Crystal & System & Functional & Remark & Quadrupole coupling C_Q of ⁷¹Ga [MHz] \\
\hline
low-density non-crystalline InGaZnO4 (mass density 5.53 g/cm³) & Ga atom (bonded to 4 O at 1.81 to 1.86 Å) (the 2nd highest in coupling of 3 such), quenched structure 1, no defects & HSE06 on r²SCAN geometries & such values missed their lab check; a learned potential made the glass & 13.0 \\